Relaxed structures from a DFT study of Bi on Al's site in YAl3N4 (Cm)

They can include metastable forms and reference structures, such as a clean host or a free molecule. Learned potentials proposed many of the starting structures, and made any amorphous part.

A periodic cell (Al26BiN36Y9, charge +2), relaxed in r2SCAN with forces of up to 0.44 eV/Å left:
72
Lattice="0 -9.8123 0 9.1326 0 5.0285 -8.6343 -4.9061 5.0669" pbc="T T T"
Y 0.009 -6.549 0.008
Y 0.01 -3.267 0.006
Y 0.021 -0.004 0.011
N 0.155 -4.908 1.34
N 0.152 -8.183 1.382
N 0.153 -1.635 1.382
Al 1.905 -8.146 2.003
Al 1.907 -1.666 2.002
Al 1.865 -4.907 2.064
Al -1.403 -8.108 2.375
Al -1.336 -4.908 2.44
Al -1.4 -1.707 2.378
N -1.388 -9.814 3.333
N 4.742 -8.177 3.394
N -1.214 -6.547 3.434
N 4.723 -4.907 3.428
N -1.213 -3.27 3.434
N 4.742 -1.633 3.394
N -4.713 -9.811 3.922
N 1.404 -8.014 3.91
N 1.295 -4.907 3.938
N 1.403 -1.795 3.907
N -4.627 -6.537 3.971
N -4.627 -3.274 3.972
Al 6.342 -8.188 4.431
Al 6.34 -1.624 4.431
Al -5.532 -11.473 4.473
Bi 0.407 -9.811 4.53
Al -5.531 -8.151 4.472
Al 0.378 -6.464 4.48
Al -5.517 -4.907 4.462
Al 6.326 -4.907 4.47
Al 0.38 -3.349 4.477
Y 3.218 -4.909 5.037
Y -2.848 -9.808 5.053
Y 3.329 -8.137 5.066
Y -2.705 -6.543 5.055
Y -2.703 -3.273 5.055
Y 3.33 -1.675 5.061
N -2.541 -11.424 6.381
N 3.326 -9.815 6.353
N -2.543 -8.199 6.383
N 3.363 -6.524 6.397
N -2.539 -4.906 6.391
N 3.363 -3.293 6.398
N -5.785 -11.438 6.503
N -5.785 -8.189 6.503
N 5.989 -8.175 6.468
N 0.107 -6.545 6.498
N -5.812 -4.905 6.519
N 6.035 -4.907 6.503
N 0.11 -3.264 6.496
N 5.992 -1.639 6.471
N 0.114 -9.809 6.726
Al 5.04 -9.812 7.11
Al 5.058 -6.517 7.139
Al -0.848 -4.903 7.141
Al 5.059 -3.298 7.141
Al -0.89 -11.505 7.193
Al -0.891 -8.116 7.193
Al -4.019 -11.441 7.506
Al -4.02 -8.182 7.509
Al 1.879 -6.534 7.494
Al -4.024 -4.905 7.49
Al 1.879 -3.281 7.496
Al 1.982 -9.813 7.598
N 1.997 -11.473 8.495
N 1.996 -8.154 8.495
N 1.993 -4.908 8.484
N -1.425 -11.454 9.028
N -1.425 -8.17 9.029
N -1.399 -4.906 9.008

A periodic cell (Al26BiN36Y9), relaxed in r2SCAN with forces of up to 0.16 eV/Å left:
72
Lattice="0 -9.8123 0 9.1326 0 5.0285 -8.6343 -4.9061 5.0669" pbc="T T T"
Y 0.005 -9.81 0.072
N 0.144 -4.906 1.312
N 0.144 -8.158 1.419
N 0.14 -1.652 1.415
Al 1.854 -4.903 2.044
Al 1.907 -8.128 2.067
Al 1.9 -1.675 2.065
Al -1.504 -8.108 2.296
Al -1.504 -1.709 2.295
Al -1.332 -4.909 2.44
N -1.914 -9.814 2.938
N 4.723 -8.181 3.355
N -1.221 -6.565 3.413
N 4.723 -4.908 3.424
N -1.223 -3.252 3.411
N 4.721 -1.637 3.358
N 1.502 -7.98 3.94
N 1.242 -4.897 3.902
N 1.48 -1.803 3.94
N -4.717 -9.811 3.998
N -4.611 -6.524 3.971
N -4.611 -3.287 3.967
Al 6.317 -8.166 4.395
Al 0.403 -6.502 4.447
Al 0.399 -3.297 4.449
Al 6.316 -1.647 4.396
Al -5.512 -11.475 4.498
Bi 0.31 -9.795 4.514
Al -5.514 -8.149 4.498
Al -5.525 -4.905 4.482
Al 6.322 -4.905 4.471
Y -2.775 -9.815 4.979
Y 3.166 -4.911 4.981
Y 3.392 -8.171 5.126
Y -2.682 -6.549 5.056
Y -2.683 -3.266 5.055
Y 3.38 -1.65 5.119
N 5.902 -8.057 6.339
N 5.9 -1.759 6.339
N -2.524 -11.411 6.372
N -2.525 -8.216 6.373
N 3.319 -6.479 6.403
N -2.547 -4.908 6.391
N 3.316 -3.342 6.397
N -5.789 -11.432 6.507
N 3.427 -9.821 6.464
N -5.793 -8.187 6.507
N 0.097 -6.547 6.501
N -5.834 -4.904 6.51
N 6.037 -4.908 6.501
N 0.095 -3.265 6.502
N 0.18 -9.815 6.889
Al 5.025 -6.481 7.115
Al -0.852 -4.907 7.146
Al 5.023 -3.333 7.112
Al -0.857 -11.442 7.196
Al 5.241 -9.816 7.181
Al -0.857 -8.184 7.196
Al -4.02 -11.437 7.488
Al -4.022 -8.193 7.487
Al 1.855 -6.528 7.509
Al -4.056 -4.91 7.47
Al 1.854 -3.296 7.508
Al 1.994 -9.82 7.629
N 2.031 -11.51 8.523
N 2.03 -8.13 8.522
N 1.966 -4.912 8.523
N -1.433 -11.452 9.022
N -1.431 -8.171 9.02
N -1.405 -4.906 9.017
Y 0.506 -11.465 10.084
Y 0.507 -8.158 10.084

A periodic cell (Al26BiN36Y9, charge -2), relaxed in r2SCAN with forces of up to 0.36 eV/Å left:
72
Lattice="0 -9.8123 0 9.1326 0 5.0285 -8.6343 -4.9061 5.0669" pbc="T T T"
Y -0.009 -9.813 0.085
N 0.155 -8.105 1.342
N 0.132 -4.907 1.289
N 0.153 -1.711 1.336
Al 1.896 -8.082 2.043
Al 1.843 -4.904 2.035
Al 1.889 -1.725 2.043
Al -1.458 -8.103 2.28
Al -1.459 -1.711 2.278
Al -1.348 -4.905 2.421
N -1.885 -9.813 2.812
N 4.693 -8.181 3.387
N -1.249 -6.552 3.408
N 4.701 -4.907 3.448
N -1.252 -3.259 3.409
N 4.688 -1.629 3.39
N 1.536 -7.795 3.839
N 1.509 -1.984 3.84
N 1.204 -4.896 3.89
N 7.202 -9.812 3.977
N 7.141 -6.566 4.008
N -4.587 -6.513 3.978
N -4.59 -3.299 3.974
N 7.137 -3.246 4.007
N -4.521 -9.811 4.119
Al 6.278 -8.168 4.45
Al 0.389 -6.494 4.397
Al 0.385 -3.306 4.401
Al -5.423 -11.435 4.521
Al -5.423 -8.188 4.526
Al -5.513 -4.907 4.494
Al 6.286 -4.907 4.507
Al 6.275 -1.644 4.451
Bi 0.732 -9.793 4.821
Y -2.464 -9.812 4.952
Y 3.111 -4.916 4.97
Y -2.683 -13.07 5.074
Y -2.678 -6.559 5.075
Y 3.308 -11.392 5.154
Y 3.321 -8.236 5.159
N -2.532 -11.405 6.398
N -2.535 -8.222 6.4
N 5.936 -8.016 6.355
N 3.323 -6.485 6.388
N -2.558 -4.908 6.409
N 3.319 -3.336 6.379
N 5.936 -1.801 6.355
N -5.768 -11.416 6.488
N -5.77 -8.205 6.494
N -5.839 -4.905 6.505
N 6.02 -4.906 6.512
N 3.606 -9.818 6.602
N 0.09 -6.559 6.555
N 0.089 -3.255 6.554
Al 5.03 -6.493 7.108
Al 5.026 -3.321 7.104
Al 5.356 -9.816 7.232
Al -0.864 -4.907 7.181
Al -0.896 -11.436 7.274
N 0.13 -9.814 7.258
Al -0.898 -8.192 7.274
Al -4.037 -11.425 7.496
Al -4.039 -8.198 7.499
Al 1.891 -6.531 7.527
Al -4.077 -4.906 7.493
Al 1.891 -3.285 7.525
Al 2.053 -9.814 7.643
N 2.131 -11.505 8.538
N 2.132 -8.124 8.54
N 1.975 -4.907 8.535
Y 0.512 -11.427 9.997
Y 0.509 -8.2 9.995

A periodic cell (Al26BiN36Y9, charge -3, atomic moments summing to 0.6 μB), relaxed in r2SCAN with forces of up to 0.24 eV/Å left:
72
Lattice="0 -9.8123 0 9.1326 0 5.0285 -8.6343 -4.9061 5.0669" pbc="T T T"
Y 0.001 -9.812 0.078
N 0.163 -8.097 1.317
N 0.133 -4.906 1.259
N 0.16 -1.718 1.31
Al 1.906 -8.078 2.025
Al 1.837 -4.904 2.023
Al 1.901 -1.732 2.021
Al -1.442 -8.104 2.277
Al -1.443 -1.706 2.275
Al -1.334 -4.904 2.41
N -1.86 -9.811 2.808
N 4.689 -8.192 3.399
N -1.245 -6.548 3.385
N -1.249 -3.26 3.385
N 4.684 -1.619 3.401
N 4.672 -4.907 3.467
N 1.596 -7.763 3.794
N 1.577 -2.027 3.791
N 1.169 -4.9 3.879
N 7.197 -9.813 3.993
N 7.117 -6.571 4.026
N -4.556 -6.512 3.981
N -4.558 -3.299 3.979
N 7.111 -3.24 4.024
N -4.496 -9.812 4.104
Al 0.396 -6.534 4.369
Al 0.393 -3.27 4.37
Al -5.394 -11.432 4.52
Al -5.394 -8.191 4.523
Al 6.267 -8.173 4.465
Al -5.485 -4.906 4.498
Al 6.269 -4.906 4.514
Al 6.262 -1.64 4.466
Y -2.428 -9.813 4.97
Bi 0.584 -9.802 5.016
Y 3.067 -4.913 4.968
Y -2.644 -13.052 5.082
Y 3.274 -11.39 5.146
Y -2.641 -6.574 5.081
Y 3.284 -8.236 5.15
N -2.56 -11.403 6.43
N -2.562 -8.221 6.429
N 5.942 -8.019 6.367
N 3.331 -6.481 6.387
N -2.555 -4.908 6.407
N 3.328 -3.336 6.381
N 5.943 -1.796 6.368
N -5.76 -11.409 6.466
N -5.759 -8.214 6.47
N -5.824 -4.906 6.487
N 6.024 -4.906 6.514
N 0.092 -13.079 6.601
N 3.615 -9.815 6.594
N 0.093 -6.544 6.604
Al 5.04 -6.493 7.106
Al 5.036 -3.319 7.104
Al 5.366 -9.814 7.235
Al -0.866 -4.906 7.198
Al -0.91 -11.436 7.282
Al -0.912 -8.187 7.281
N 0.111 -9.812 7.428
Al -4.06 -11.429 7.512
Al -4.06 -8.195 7.513
Al 1.903 -6.528 7.533
Al -4.075 -4.906 7.495
Al 1.902 -3.285 7.532
Al 2.072 -9.812 7.651
N 2.162 -11.509 8.539
N 2.164 -8.117 8.541
N 2.004 -4.905 8.544
Y 0.51 -11.421 9.964
Y 0.506 -8.206 9.96

A periodic cell (Al26BiN36Y9, charge -1, atomic moments summing to 0.7 μB), relaxed in r2SCAN with forces of up to 0.23 eV/Å left:
72
Lattice="0 -9.8123 0 9.1326 0 5.0285 -8.6343 -4.9061 5.0669" pbc="T T T"
Y 0.006 -9.812 0.092
N 0.138 -4.907 1.311
N 0.16 -8.132 1.391
N 0.156 -1.682 1.384
Al 1.852 -4.903 2.047
Al 1.912 -8.098 2.063
Al 1.904 -1.704 2.062
Al -1.472 -8.106 2.296
Al -1.473 -1.706 2.295
Al -1.341 -4.905 2.441
N -1.903 -9.812 2.852
N 4.716 -8.173 3.374
N -1.238 -6.557 3.42
N 4.715 -4.907 3.446
N -1.241 -3.253 3.419
N 4.712 -1.637 3.377
N 1.544 -7.831 3.887
N 1.224 -4.896 3.9
N 1.515 -1.944 3.888
N 7.18 -6.556 3.991
N -4.595 -6.518 3.983
N -4.598 -3.293 3.979
N 7.178 -3.257 3.991
N -4.595 -9.81 4.066
Al 6.302 -8.168 4.428
Al 0.398 -6.486 4.427
Al 0.392 -3.313 4.43
Al 6.3 -1.646 4.43
Al -5.453 -11.45 4.52
Al -5.454 -8.173 4.523
Al -5.516 -4.906 4.495
Al 6.307 -4.907 4.497
Bi 0.585 -9.792 4.702
Y -2.587 -9.813 4.961
Y 3.132 -4.917 4.981
Y -2.685 -13.073 5.077
Y 3.355 -11.425 5.135
Y 3.369 -8.207 5.142
Y -2.681 -6.555 5.079
N 5.923 -8.033 6.348
N 5.922 -1.783 6.348
N -2.519 -11.407 6.393
N -2.521 -8.22 6.396
N 3.332 -6.486 6.4
N -2.546 -4.908 6.409
N 3.327 -3.338 6.391
N -5.774 -11.422 6.499
N 3.508 -9.821 6.548
N -5.777 -8.197 6.504
N 0.102 -6.553 6.534
N -5.825 -4.904 6.519
N 6.032 -4.907 6.511
N 0.1 -3.261 6.534
N 0.162 -9.816 7.082
Al 5.036 -6.487 7.121
Al 5.031 -3.326 7.116
Al -0.87 -11.448 7.247
Al 5.308 -9.816 7.209
Al -0.872 -8.18 7.248
Al -0.851 -4.907 7.172
Al -4.024 -11.424 7.491
Al -4.026 -8.199 7.494
Al 1.886 -6.529 7.523
Al -4.057 -4.906 7.495
Al 1.885 -3.29 7.522
Al 2.029 -9.816 7.663
N 2.093 -11.508 8.545
N 2.093 -8.125 8.544
N 1.975 -4.909 8.537
N -1.41 -4.907 9.038
Y 0.517 -11.451 10.055
Y 0.516 -8.175 10.053

A periodic cell (Al26BiN36Y9, charge +1, atomic moments summing to 0.7 μB), relaxed in r2SCAN with forces of up to 0.15 eV/Å left:
72
Lattice="0 -9.8123 0 9.1326 0 5.0285 -8.6343 -4.9061 5.0669" pbc="T T T"
N 0.156 -4.907 1.324
N 0.151 -8.166 1.363
N 0.151 -1.648 1.359
Al 1.904 -8.133 2.008
Al 1.868 -4.905 2.048
Al 1.903 -1.674 2.007
Al -1.422 -8.124 2.346
Al -1.418 -1.697 2.346
Al -1.333 -4.91 2.43
N -1.478 -9.817 3.231
N 4.733 -8.185 3.377
N -1.217 -6.555 3.411
N 4.717 -4.908 3.421
N -1.216 -3.267 3.411
N 4.735 -1.631 3.379
N -4.702 -9.81 3.925
N 1.44 -7.978 3.875
N 1.278 -4.902 3.915
N 1.434 -1.82 3.874
N 7.181 -6.557 3.977
N -4.61 -6.53 3.962
N -4.609 -3.278 3.961
N 7.184 -3.253 3.976
Al 6.323 -8.19 4.429
Al 0.393 -6.481 4.445
Al 0.393 -3.323 4.445
Al 6.325 -1.619 4.429
Al -5.513 -11.476 4.478
Bi 0.375 -9.805 4.538
Al -5.513 -8.146 4.477
Al -5.511 -4.904 4.46
Al 6.314 -4.905 4.474
Y -2.813 -9.813 5.022
Y -2.684 -6.544 5.049
Y 3.196 -4.909 5.01
Y -2.684 -3.268 5.049
Y 3.322 -8.152 5.054
Y -8.607 -4.906 5.077
Y 3.319 -1.662 5.051
N -2.538 -11.421 6.379
N 3.32 -9.816 6.376
N -2.539 -8.203 6.379
N 5.958 -8.16 6.438
N 3.353 -6.514 6.389
N -2.542 -4.905 6.386
N 3.354 -3.302 6.386
N 5.96 -1.654 6.438
N -5.776 -11.43 6.489
N -5.777 -8.192 6.488
N 0.103 -6.549 6.494
N -5.818 -4.904 6.495
N 6.033 -4.907 6.497
N 0.104 -3.258 6.494
N 0.109 -9.811 6.917
Al 5.057 -9.813 7.114
Al 5.05 -6.511 7.124
Al -0.847 -4.904 7.136
Al 5.051 -3.302 7.123
Al -0.889 -11.476 7.211
Al -0.889 -8.145 7.21
Al -4.022 -11.443 7.498
Al -4.023 -8.184 7.498
Al 1.874 -6.536 7.491
Al -4.041 -4.909 7.473
Al 1.875 -3.283 7.49
Al 1.961 -9.817 7.618
N 2.028 -11.495 8.506
N 2.026 -8.139 8.505
N 1.998 -4.91 8.478
N -1.4 -4.904 9.007
Y 0.504 -11.45 10.075
Y 0.505 -8.176 10.076

A periodic cell (Al26BiN36Y9, charge +2), relaxed in r2SCAN with forces of up to 0.30 eV/Å left:
72
Lattice="0 -9.8123 0 9.1326 0 5.0285 -8.6343 -4.9061 5.0669" pbc="T T T"
N 0.113 -8.173 1.308
N 0.174 -4.908 1.34
N 0.115 -1.641 1.308
Al 1.765 -8.106 2.092
Al 1.855 -4.907 2.099
Al 1.766 -1.705 2.092
Al -1.332 -8.181 2.449
Al -1.313 -4.908 2.429
Al -1.331 -1.633 2.447
N -1.21 -9.814 3.431
N -1.18 -6.543 3.416
N 4.731 -4.908 3.429
N -1.177 -3.27 3.412
N 4.751 -8.003 3.557
N 4.752 -1.813 3.554
N 1.284 -8.178 3.944
N 1.287 -1.635 3.945
N -4.61 -9.813 3.984
N -4.638 -6.528 3.969
N 1.304 -4.908 3.962
N -4.635 -3.286 3.97
Al -5.548 -4.907 4.377
Al -5.511 -11.447 4.471
Al 0.395 -9.814 4.458
Al -5.514 -8.181 4.47
Al 0.414 -6.534 4.465
Al 6.34 -4.907 4.464
Al 0.416 -3.281 4.463
Al 6.387 -8.131 4.557
Al 6.387 -1.682 4.556
Y -2.685 -6.586 4.968
Y 3.233 -4.913 5.037
Y -2.682 -3.237 4.968
Y 3.163 -11.483 5.111
Y -2.678 -9.816 5.065
Y 3.157 -8.152 5.112
N -2.423 -4.913 6.297
N -2.571 -11.484 6.393
N 3.376 -9.818 6.391
N -2.571 -8.15 6.394
N 3.364 -6.524 6.408
N 3.365 -3.299 6.409
N -5.815 -11.457 6.532
N 0.1 -9.815 6.5
N -5.815 -8.17 6.531
N 6.037 -8.173 6.524
N 0.122 -6.552 6.507
N -5.994 -4.906 6.456
N 6.04 -4.907 6.497
N 0.123 -3.265 6.505
N 6.036 -1.642 6.522
Al -0.857 -11.455 7.138
Al 5.075 -9.814 7.144
Al -0.857 -8.175 7.138
Al 5.073 -6.532 7.12
Al -0.753 -4.909 7.147
Al 5.073 -3.283 7.12
Al -4.055 -11.376 7.475
Al 1.878 -9.816 7.493
Al -4.057 -8.254 7.475
Al 1.872 -6.552 7.494
Bi -4.069 -4.907 7.537
Al 1.872 -3.268 7.494
N 2.02 -11.448 8.463
N 2.018 -8.184 8.463
N 1.952 -4.91 8.463
N -1.404 -11.438 9.015
N -1.405 -8.186 9.015
N -1.497 -4.906 8.99
Y 0.531 -11.43 10.072
Y 0.531 -8.197 10.073
Y 0.466 -4.907 10.076

A periodic cell (Al26BiN36Y9), relaxed in r2SCAN with forces of up to 0.12 eV/Å left:
72
Lattice="0 -9.8123 0 9.1326 0 5.0285 -8.6343 -4.9061 5.0669" pbc="T T T"
Y 0.045 -0.003 0.029
N 0.015 -8.118 1.31
N 0.015 -1.703 1.309
N 0.16 -4.91 1.371
Al 1.719 -8.154 2.018
Al 1.719 -1.662 2.018
Al 1.859 -4.908 2.096
Al -1.338 -4.912 2.445
Bi 4.497 -9.815 2.524
Al -1.381 -8.169 2.474
Al -1.38 -1.654 2.473
N -1.22 -9.818 3.439
N -1.206 -6.535 3.445
N 4.747 -4.911 3.396
N -1.206 -3.29 3.448
N 4.805 -7.878 3.666
N 4.802 -1.941 3.663
N 1.268 -8.18 3.899
N 1.267 -1.632 3.899
N -4.622 -9.812 3.979
N 7.18 -9.812 3.961
N -4.66 -6.515 3.96
N 1.317 -4.905 3.966
N -4.662 -3.297 3.959
Al 0.394 -9.812 4.439
Al -5.63 -4.907 4.385
Al 6.352 -4.905 4.433
Al -5.512 -11.454 4.468
Al -5.513 -8.17 4.467
Al 0.404 -6.535 4.461
Al 0.404 -3.278 4.462
Al 6.408 -8.111 4.57
Al 6.407 -1.701 4.569
Y -2.709 -6.546 5.01
Y 3.272 -4.907 5.02
Y -2.712 -3.272 5.011
Y -2.69 -9.816 5.058
Y 3.173 -8.152 5.059
Y 3.171 -1.662 5.058
N -6.285 -4.909 6.228
N -2.379 -4.909 6.326
N -2.558 -11.474 6.387
N 3.385 -9.814 6.37
N -2.559 -8.157 6.387
N 3.35 -6.527 6.392
N 3.353 -3.288 6.391
N -5.826 -11.468 6.517
N 0.116 -9.814 6.478
N -5.826 -8.161 6.517
N 0.129 -6.572 6.486
N 6.024 -4.907 6.482
N 0.129 -3.242 6.488
N 6.022 -8.167 6.561
N 6.022 -1.647 6.56
Al -0.844 -11.448 7.126
Al 5.067 -9.813 7.137
Al -0.844 -8.178 7.125
Al 5.05 -6.536 7.122
Al 5.051 -3.278 7.12
Al -0.74 -4.906 7.171
Al -4.03 -11.4 7.507
Al 1.893 -9.817 7.471
Al -4.032 -8.234 7.505
Al 1.856 -6.557 7.46
Al 1.857 -3.263 7.461
N 2.031 -11.447 8.446
N 2.031 -8.185 8.445
N 1.895 -4.91 8.374
N -1.352 -11.412 9
N -1.353 -8.211 8.998
Y 0.549 -11.409 10.064
Y 0.548 -8.224 10.062

A periodic cell (Al26BiN36Y9, charge -2), relaxed in r2SCAN with forces of up to 0.16 eV/Å left:
72
Lattice="0 -9.8123 0 9.1326 0 5.0285 -8.6343 -4.9061 5.0669" pbc="T T T"
N -0.032 -8.126 1.288
N -0.033 -1.687 1.291
N 0.115 -4.907 1.453
Al 1.636 -8.153 2.074
Al 1.634 -1.654 2.078
Al 1.819 -4.905 2.174
Al -1.435 -8.186 2.456
Al -1.429 -4.909 2.493
Al -1.434 -1.633 2.46
Bi 4.24 -9.825 2.557
N -1.255 -9.814 3.424
N -1.395 -6.601 3.412
N 4.73 -4.914 3.411
N -1.399 -3.22 3.413
N 4.797 -7.845 3.637
N 4.793 -1.991 3.657
N 1.142 -8.13 3.929
N 1.137 -1.676 3.931
N -4.582 -9.807 3.998
N -4.661 -6.511 3.991
N 1.285 -4.905 4.02
N -4.664 -3.29 3.99
Al 0.357 -9.81 4.438
Al -5.634 -4.904 4.418
Al -5.482 -11.439 4.529
Al -5.481 -8.178 4.53
Al 6.387 -8.123 4.512
Al 6.332 -4.908 4.461
Al 6.387 -1.696 4.518
Al 0.17 -6.377 4.617
Al 0.161 -3.442 4.621
Y 3.11 -8.163 4.983
Y 3.101 -1.647 4.992
Y -8.593 -11.385 5.075
Y -2.655 -9.814 5.077
Y -8.588 -8.24 5.078
Y -8.604 -4.907 5.065
Y 3.254 -4.906 5.076
Y -2.742 -6.417 5.16
Y -2.751 -3.402 5.162
N -1.207 -4.904 5.465
N -6.383 -4.903 6.213
N -2.522 -11.496 6.399
N 3.342 -9.809 6.358
N -2.522 -8.133 6.406
N 3.403 -6.57 6.396
N 3.4 -3.248 6.397
N 0.115 -9.812 6.527
N 6.008 -8.207 6.504
N 5.996 -4.906 6.472
N 6.007 -1.606 6.51
N -5.845 -11.46 6.557
N -5.844 -8.163 6.559
N 0.28 -12.925 6.664
N 0.282 -6.702 6.658
Al 5.035 -9.811 7.107
Al 5.087 -6.562 7.141
Al -0.481 -4.909 7.13
Al 5.085 -3.248 7.142
Al -0.804 -11.432 7.172
Al -0.803 -8.194 7.174
Al 1.963 -13.009 7.529
Al -4.026 -11.39 7.514
Al 1.913 -9.812 7.508
Al -4.026 -8.245 7.519
Al 1.964 -6.619 7.526
N 1.928 -4.909 8.37
N 2.08 -11.403 8.54
N 2.081 -8.221 8.541
N -1.446 -4.911 8.9
N -1.355 -11.396 9.031
N -1.351 -8.233 9.033

A periodic cell (Al26BiN36Y9, charge -4), relaxed in r2SCAN with forces of up to 0.17 eV/Å left:
72
Lattice="0 -9.8123 0 9.1326 0 5.0285 -8.6343 -4.9061 5.0669" pbc="T T T"
Y 0.114 -6.507 0.066
N 0.004 -8.174 1.331
N -0.06 -1.728 1.315
N 0.11 -4.901 1.461
Al 1.651 -1.68 2.05
Al 1.729 -8.204 2.079
Al 1.829 -4.902 2.162
Bi 4.129 -9.619 2.345
Al -1.436 -11.44 2.495
Al -1.393 -8.175 2.511
Al -1.444 -4.889 2.469
N 4.776 -5.008 3.252
N -1.386 -6.56 3.413
N -1.376 -3.231 3.405
N -1.283 -9.814 3.486
N 4.886 -7.769 3.82
N 1.095 -8.118 3.943
N -4.648 -6.497 3.938
N 1.139 -1.662 3.914
N -4.566 -9.784 4.007
N 1.34 -4.896 4.029
N -4.687 -3.269 3.953
N 4.772 -2.397 3.99
Al -5.65 -4.908 4.356
Al 6.357 -4.914 4.375
Al -5.492 -11.412 4.508
Al 0.347 -9.803 4.452
Al -5.472 -8.15 4.51
Al 6.361 -1.757 4.545
Al 6.445 -8.133 4.575
Al 0.183 -6.36 4.618
Al 0.171 -3.449 4.629
Y 3.115 -8.106 4.943
Y 3.118 -11.385 4.968
Y 3.389 -4.775 4.998
Y -8.546 -8.251 5.074
Y -8.588 -4.944 5.088
Y -2.76 -3.384 5.133
Y -2.673 -9.796 5.158
Y -2.76 -6.378 5.18
N -1.199 -4.89 5.477
N -6.453 -5.052 6.072
N 3.408 -6.479 6.338
N -2.475 -11.533 6.395
N 3.379 -9.726 6.358
N -2.506 -8.066 6.434
N 5.982 -4.874 6.429
N 3.348 -3.175 6.414
N -5.91 -11.403 6.48
N 0.12 -9.802 6.516
N -5.849 -8.171 6.534
N 6.021 -11.388 6.561
N 6.065 -8.188 6.56
N 0.299 -6.691 6.639
N 0.277 -12.917 6.658
Al 5.067 -9.773 7.121
Al 5.091 -6.542 7.095
Al -0.471 -4.906 7.147
Al 5.049 -3.195 7.109
Al -0.773 -11.44 7.189
Al -0.77 -8.167 7.171
Al 1.936 -12.978 7.52
Al -4.027 -11.543 7.492
Al 1.929 -9.766 7.486
Al -4.027 -8.24 7.544
Al 1.98 -6.568 7.476
N 1.896 -4.877 8.334
N 2.068 -11.35 8.518
N 2.101 -8.168 8.508
N -1.432 -4.958 8.915
N -1.256 -11.396 9.047
N -1.269 -8.252 9.009

A periodic cell (Al26BiN36Y9, charge -3, atomic moments summing to 0.7 μB), relaxed in r2SCAN with forces of up to 0.12 eV/Å left:
72
Lattice="0 -9.8123 0 9.1326 0 5.0285 -8.6343 -4.9061 5.0669" pbc="T T T"
N -0.054 -8.106 1.298
N -0.019 -1.665 1.318
N 0.108 -4.905 1.46
Al 1.636 -8.135 2.059
Al 1.674 -1.625 2.084
Al 1.82 -4.905 2.168
Bi 4.16 -0.119 2.422
Al -1.419 -11.443 2.491
Al -1.439 -8.179 2.477
Al -1.44 -4.907 2.486
N -1.393 -6.584 3.41
N 4.752 -4.89 3.352
N -1.399 -3.231 3.423
N -1.273 -9.806 3.456
N 4.78 -7.747 3.758
N 4.835 -2.043 3.762
N 1.13 -8.133 3.917
N 1.109 -1.678 3.94
N -4.582 -9.811 4.004
N -4.676 -6.513 3.97
N 1.304 -4.901 4.025
N -4.662 -3.288 3.968
Al 0.348 -9.808 4.446
Al -5.646 -4.894 4.381
Al 6.343 -4.899 4.429
Al -5.485 -11.445 4.525
Al -5.487 -8.182 4.524
Al 6.374 -8.113 4.526
Al 0.164 -6.362 4.623
Al 0.167 -3.436 4.62
Al 6.416 -1.691 4.55
Y 3.101 -8.184 4.978
Y 3.302 -4.927 5.048
Y 3.101 -1.654 4.973
Y -8.596 -14.703 5.078
Y -8.584 -11.375 5.076
Y -2.671 -9.822 5.112
Y -8.554 -8.222 5.106
Y -2.758 -6.431 5.156
Y -2.765 -3.423 5.18
N -1.214 -4.919 5.478
N -6.433 -4.837 6.135
N -2.517 -11.523 6.409
N 3.356 -9.833 6.362
N -2.502 -8.124 6.412
N 3.386 -6.581 6.393
N 3.394 -3.262 6.381
N -5.856 -11.453 6.546
N 6.031 -11.417 6.543
N 0.117 -9.816 6.525
N -5.869 -8.185 6.532
N 6.012 -8.212 6.533
N 5.986 -4.908 6.453
N 0.277 -12.929 6.653
N 0.284 -6.708 6.652
Al 5.046 -9.817 7.115
Al 5.073 -6.574 7.125
Al -0.479 -4.913 7.142
Al 5.082 -3.242 7.126
Al -0.797 -11.44 7.174
Al -0.787 -8.192 7.183
Al 1.958 -13.018 7.508
Al -4.025 -11.412 7.534
Al 1.917 -9.822 7.502
Al -4.024 -8.188 7.52
Al 1.957 -6.624 7.517
N 1.907 -4.913 8.347
N 2.08 -11.416 8.53
N 2.078 -8.231 8.531
N -1.435 -4.902 8.908
N -1.331 -11.39 9.024
N -1.301 -8.234 9.042

A periodic cell (Al26BiN36Y9, charge -1, atomic moments summing to 0.7 μB), relaxed in r2SCAN with forces of up to 0.14 eV/Å left:
72
Lattice="0 -9.8123 0 9.1326 0 5.0285 -8.6343 -4.9061 5.0669" pbc="T T T"
Y 0.061 -0.004 0.037
N -0.007 -8.105 1.306
N -0.007 -1.714 1.309
N 0.148 -4.911 1.394
Al 1.692 -8.157 2.026
Al 1.69 -1.657 2.029
Al 1.851 -4.908 2.112
Bi 4.376 -9.84 2.508
Al -1.396 -8.161 2.476
Al -1.356 -4.913 2.466
Al -1.395 -1.661 2.479
N -1.212 -9.816 3.425
N 4.742 -4.916 3.394
N -1.24 -6.54 3.462
N -1.236 -3.287 3.462
N 4.832 -7.874 3.617
N 4.824 -1.975 3.652
N 1.24 -8.165 3.901
N 1.237 -1.647 3.904
N -4.624 -9.81 3.983
N -4.67 -6.511 3.956
N 1.303 -4.907 3.98
N -4.673 -3.298 3.958
N 7.213 -0.006 3.975
Al 0.394 -9.812 4.439
Al -5.639 -4.907 4.385
Al 6.35 -4.908 4.429
Al -5.51 -11.454 4.474
Al -5.509 -8.166 4.475
Al 6.414 -8.129 4.539
Al 0.38 -6.533 4.48
Al 0.381 -3.281 4.482
Al 6.415 -1.693 4.551
Y -8.586 -11.399 5.04
Y -2.682 -9.806 5.039
Y -8.583 -8.233 5.043
Y 3.188 -8.182 4.995
Y 3.27 -4.906 5.026
Y 3.178 -1.631 5.014
Y -2.727 -6.513 5.069
Y -2.728 -3.289 5.06
N -6.362 -4.907 6.204
N -2.244 -4.897 6.304
N -2.538 -11.444 6.38
N 3.377 -9.807 6.376
N -2.54 -8.172 6.39
N 3.365 -6.552 6.368
N 3.363 -3.27 6.374
N -5.833 -11.468 6.521
N 0.129 -9.811 6.481
N -5.834 -8.161 6.525
N 6.02 -8.173 6.549
N 0.168 -6.596 6.5
N 6.021 -4.908 6.48
N 0.17 -3.215 6.503
N 6.018 -1.641 6.557
Al -0.83 -11.442 7.124
Al 5.057 -9.811 7.13
Al -0.829 -8.18 7.127
Al 5.05 -6.545 7.12
Al 5.049 -3.271 7.121
Al -0.676 -4.905 7.18
Al -4.017 -11.398 7.494
Al 1.902 -9.812 7.473
Al -4.021 -8.24 7.5
Al 1.886 -6.574 7.454
Al 1.884 -3.246 7.458
N 1.894 -4.91 8.354
N 2.037 -11.439 8.46
N 2.037 -8.188 8.462
N -1.345 -11.408 8.998
N -1.342 -8.22 9.001
